Computed values

1. auricupride (AuCu3), uniaxial strain ε = +3% along [001]: PBEsol density of states within about 0.2 eV of the Fermi level 0.296 states/eV per atom, mean Fermi velocity 8.272 10⁵ m/s, energy relative to the unstrained cell 2.838 meV/atom, uniaxial stress, positive in tension 3.143 GPa
2. ZnSiO3 [R32, no. 155], uniaxial strain ε = +3.6% along [0001]: LDA (remark: doubtful) hole mass (harmonic mean over directions) 1.264 m_e
3. NiSn [Pnma, no. 62]: MACE-MPA-0 (machine-learned potential) formation energy -0.2 eV/atom [observed: NiSn (phase not stated): formation enthalpy = -62.7 kJ/mol (298 K)]
4. Sc2AlGaN4 [Pmmm]: WC electron effective mass 0.27 m_e